Computed values

crystal  case  theory  remark  H2O surface density [H2O per nm²]
(101) surface of Pbcn Hf0.5Zr0.5O2  Δμ(H2O) = -1.0 eV vs. the isolated molecule at 0 K, lowest surface-energy termination found  r2SCAN+rVV10  not checked against measurements  7.3
(110) surface of rock salt (Fm-3m) AlN  Δμ(H2O) = -1.0 eV vs. the isolated molecule at 0 K, lowest surface-energy termination found  r2SCAN+rVV10  not checked against measurements  10.9